schuetteite (Hg3SO6) (P3121): theory against experiment

Lattice constant c. Calculations give 10.01 Å with r²SCAN+D3(BJ). Measurements give 10.017 Å (X-ray diffraction) and 9.98 Å (X-ray diffraction).

Lattice constant a. Calculations give 7.097 Å with r²SCAN+D3(BJ). In the lab it is 7.049 Å (X-ray diffraction), 7.03 Å (trigonal) and 7.044 Å (schuetteite).

Density. Calculations give 8.328 g/cm³ with r²SCAN+D3(BJ) and 8.42 g/cm³ with r²SCAN+rVV10. In the lab it is 8.18 g/cm³ (schuetteite) and 8.36 g/cm³ (schuetteite, calculated from cell, X-ray cell).

Formation energy. Calculations give -0.931 eV/atom with r²SCAN+rVV10. Measurements give -932.4 kJ/mol, or -0.9664 eV/atom (formation enthalpy, schuetteite, 298.15 K).